Simulation summary

Q: What does r²SCAN give for a Mg2Er/GaN (0001) stack?
A: The interfacial energy is -0.93 J m⁻².

Task: estimate the r2SCAN + SOC result for Ba3Ca2Si2N6 (space group C2/c).
Answer: carrier concentration n = p in the undoped material at 900 K 6.8e+14 cm⁻³

Task: estimate the r2SCAN+rVV10 result for Rh2Ba8N (space group C2/m).
Answer: average Bader volume per Ba atom 43.4 Å³, average Bader volume per Rh atom 43.8 Å³ and average Bader volume per N atom 19.9 Å³

Q: What does r2SCAN+rVV10 give for Sr4AsS2 (space group Cmcm)?
A: The 4s-projected electron count per As site in the occupied bands is 1.8, the normalized first moment of the occupied As 4s projected density of states about the VBM is -9.98 eV, the 4p-projected electron count per As site in the occupied bands is 4.9, the normalized first moment of the occupied As 4p projected density of states about the VBM is -1.93 eV, the 3p-projected electron count per S site in the occupied bands is 5.4 and the normalized first moment of the occupied S 3p projected density of states about the VBM is -3.87 eV.

Q: What does r2SCAN with HSE06 band edges give for a fluorine-for-oxygen substitution (F_O) in double perovskite NbTmBa2O6 (remark: further charges may be stable; 4f levels left out)?
A: The (+/0) defect level below the bottom of the conduction band is 0.46 eV.

Task: estimate the HSE result for a selenium-for-gallium substitution (Se_Ga) in a-InGaZnO4 (remark: this method failed its lab check; a learned potential made the glass).
Answer: σ of ε(+3/+2) − E_VBM over sites 0.41 eV and σ of ε(+3/+1) − E_VBM over sites 0.24 eV

Task: estimate the r²SCAN result for the 193Ir Mössbauer spectrum of IrMg5 (space group C2/m).
Answer: quadrupole splitting ΔEQ of Ir 1.09 mm/s, principal EFG component Vzz at the Ir site 6.53 ×10²¹ V/m² and EFG asymmetry parameter η at the Ir site 0.70

Task: estimate the HSE result for I-42d MgGeP2(001) on P-4m2 AlInAs2(001) [zincblende (100)] (remark: not checked against measurements).
Answer: conduction band offset ΔEc (positive if lower in AlInAs2) 0.14 eV